Calculations on a substitutional Fe impurity at the Co site in monoclinic LaCoN3 (C2/m, monoclinic) (12.5% Fe) with PBEsol yield a net spin magnetic moment per cell of 1 μB and a maximum spin magnetic moment on a single atom of 0.767 μB.
With PBEsol, we obtain for a substitutional Ga impurity at the Zn site in tetragonal CdZnI4 (P-4m2, tetragonal) (1 in 4) (remark: doubtful) a net spin magnetic moment per cell of 0.000 μB and a maximum spin magnetic moment on a single atom of 0.000 μB.
With r2SCAN+rVV10, we obtain for a substitutional Ga impurity at the In site in rhombohedral ScInMn2O6 (R3, rhombohedral) (1 in 4) a net spin magnetic moment per cell of 32 μB and a maximum spin magnetic moment on a single atom of 3.988 μB.
With PBEsol0, we obtain for Ge substituting for As (site 2 of 6) in InAl2As3 (P3m1) (1 in 24) (remark: doubtful) a net spin magnetic moment per cell of 0.000 μB and a maximum spin magnetic moment on a single atom of 0.000 μB.
Calculations on a neutral In vacancy in hexagonal RaIn2P2 (P63/mmc, hexagonal) (30-atom cell) with PBEsol yield a net spin magnetic moment per cell of 1 μB and a maximum spin magnetic moment on a single atom of 0.099 μB.
With DD-r2SCANH, we obtain for a neutral Ir vacancy in cubic Fr3IrF6 (Fm-3m, cubic) (40-atom cell) a net spin magnetic moment per cell of 3 μB and a maximum spin magnetic moment on a single atom of 0.834 μB.
Calculations on a substitutional Si impurity at the Bi site (site 1 of 3) in monoclinic Bi3InSe6 (Cm, monoclinic) (1 in 9) with r2SCAN-L yield a net spin magnetic moment per cell of 0.998 μB and a maximum spin magnetic moment on a single atom of 0.233 μB.
With PBEsol, we obtain for a substitutional Li impurity at the Si site (site 4 of 8) in 24R-SiC (12.5% Li) (remark: doubtful) a net spin magnetic moment per cell of 0.500 μB and a maximum spin magnetic moment on a single atom of 0.256 μB.
With r2SCAN+D3(BJ), we obtain for a neutral Mo vacancy (next to 6 S) in trigonal Mo3S3Se2Te (P3m1, trigonal) (36-atom cell) (remark: doubtful: the moment doesn't fit the electron count, so bands are partly filled on this k-mesh) a net spin magnetic moment per cell of 3.133 μB and a maximum spin magnetic moment on a single atom of 0.270 μB.
With TASK, we obtain for a substitutional Sc impurity at the Pb site in alpha-PbO2 (1 in 8) a net spin magnetic moment per cell of 1 μB and a maximum spin magnetic moment on a single atom of 0.467 μB.
Calculations on a substitutional Bi impurity at the Ag site in α-AgGaO2 (1 in 13) with LDA yield a net spin magnetic moment per cell of 1.923 μB and a maximum spin magnetic moment on a single atom of 0.797 μB.
Calculations on a neutral Ta vacancy in monoclinic EuTaO4 (C2/c, monoclinic) (24-atom cell) with HSE06 yield a net spin magnetic moment per cell of 19 μB and a maximum spin magnetic moment on a single atom of 5.924 μB.
Calculations on a substitutional Fe impurity at the Mo site (next to 2 S and 4 Te) in monoclinic TiMo3S2Te6 (Pm, monoclinic) (1 in 6) with HSE06 yield a net spin magnetic moment per cell of 1.823 μB and a maximum spin magnetic moment on a single atom of 3.229 μB.
With r2SCAN, we obtain for a neutral Cr vacancy (site 2 of 2) in Cr3Mn3O8 (C2/m) (28-atom cell) (remark: not the ground state) a net spin magnetic moment per cell of 40 μB and a maximum spin magnetic moment on a single atom of 4.072 μB.
Calculations on a neutral Br-on-Ir antisite in monoclinic K2IrBr6 (C2/m, monoclinic) (36-atom cell) with r2SCAN (remark: doubtful) yield a net spin magnetic moment per cell of 1.994 μB.
With PBEsol+D3(BJ), we obtain for a neutral K vacancy in monoclinic KCdFCl2 (P21/m, monoclinic) (30-atom cell) a net spin magnetic moment per cell of 1 μB and a maximum spin magnetic moment on a single atom of 0.162 μB.